compound & system & functional & remark & result \\
\hline
reaction RuF* → Ru* + F* on Ru(0001) precovered with 9.8 NH per nm² & 1.02 nm² surface supercell & r2SCAN+rVV10//rev-vdW-DF2 & the same calculation in rev-vdW-DF2 missed its lab check on clean surfaces' barriers; the barrier may be too high, as the path starts above the reactants' lowest state & activation energy (E$_{a}$) relative to the adsorbed reactant state 1.52 eV; change in apparent activation energy relative to the clean surface, both measured from the gas phase 1.42 eV \\
amorphous InGaZnO4 of low density (5.53 g/cm³) & O atom (bonded to 2 In and 2 Zn; 3.70 Å from the defect) at an O vacancy (charge +2; the missing O was bonded to 1 Ga and 2 Zn; nearest metals Zn at 2.3 Å, Ga at 2.3 Å, Ga at 3.0 Å, Zn at 3.2 Å and Ga at 3.8 Å) & LAK on r2SCAN geometries & such values missed their lab check; a learned potential made the glass; includes a lasting rearrangement of the glass & ¹⁷O QCC (C_Q) -2.56 MHz \\
an isolated pair of neutral Mn and Ge atoms & lowest electronic state found, relative to the separate atoms & scalar-relativistic ωB97M-V & not checked against measurements & interatomic potential at 0.25 Å 8479.5 eV; interatomic potential at 0.3 Å 5510.3 eV; interatomic potential at 0.35 Å 3793.5 eV; interatomic potential at 0.4 Å 2601.3 eV; interatomic potential at 0.45 Å 1794.0 eV; interatomic potential at 0.5 Å 1272.1 eV \\
Si(110) slab with every first-layer Si singly terminated by H & O atom (in C5H9O2; bonded to H and C; donating an H bond to O) of reacted acetylacetone (enol) (turned into C5H9O2 (with H from the slab, on Si)), adsorbate coverage of 0.80 per nm² & r2SCAN ΔSCF on r2SCAN+rVV10 geometries & not checked against measurements; other products may be lower & core-level O 1s binding-energy shift (relative to O bonded to H and C in gaseous Hacac) -0.92 eV; initial-state part of the O 1s shift (relative to O bonded to H and C in gaseous Hacac) 0.24 eV; final-state (screening) part of the O 1s shift (relative to O bonded to H and C in gaseous Hacac) -1.16 eV \\